Calculated properties

Mo_Ge-doped rutile-type GeO2 (P42/mnm) at 2.08% Ge-site occupancy (7.5×10^20 cm^-3), periodically doped with neutral impurities, r2SCAN cell parameters from before doping, excluding SOC / r2SCAN (remark: not checked against measurements) / computed mean energy of the lowest majority-channel dopant-induced gap band relative to the valence-band maximum 0.98 eV / computed bottom of the lowest majority-spin dopant-induced band in the gap, with respect to the VBM 0.97 eV / computed top of the lowest majority-spin impurity band in the gap above the valence band edge 0.98 eV / filling of the lowest majority-spin dopant-induced band inside the gap 100 % / localization on Mo of the lowest majority-spin impurity band in the gap 79 % / share on Mo's neighbours of the lowest majority-spin impurity band in the gap 7 %
β-Ga2O3 (C2/m) with V on 8.33% of the Ga sites (3.2×10²¹ cm⁻³), periodic array of neutral dopants, site beside 6 O, at the undoped r2SCAN lattice, no spin-orbit coupling / LAK on r²SCAN geometries (remark: not checked against measurements) / computed mean energy of the lowest majority-channel dopant-induced gap band relative to the valence-band maximum 1.98 eV / computed bottom of the lowest majority-spin dopant-induced band in the gap, with respect to the VBM 1.91 eV / computed top of the lowest majority-spin impurity band in the gap above the valence band edge 2.03 eV / filling of the lowest majority-spin dopant-induced band inside the gap 100 % / localization on V of the lowest majority-spin impurity band in the gap 87 % / share on V's neighbours of the lowest majority-spin impurity band in the gap 7 %
F-43m BAs host with oxygen incorporated at 1.56% of the arsenic lattice positions (5.7×10²⁰ cm⁻³), non-SOC calculation, ordered array of charge-neutral dopants, local symmetry C_2v, undoped lattice constants from r2SCAN / LAK on r²SCAN geometries (remark: not checked against measurements; another form is close in energy, and other methods may prefer it) / computed mean energy of the lowest majority-channel dopant-induced gap band relative to the valence-band maximum 0.23 eV / computed bottom of the lowest majority-spin dopant-induced band in the gap, with respect to the VBM 0.14 eV / computed top of the lowest majority-spin impurity band in the gap above the valence band edge 0.33 eV / filling of the lowest majority-spin dopant-induced band inside the gap 100 % / localization on O of the lowest majority-spin impurity band in the gap 6 % / share on O's neighbours of the lowest majority-spin impurity band in the gap 45 %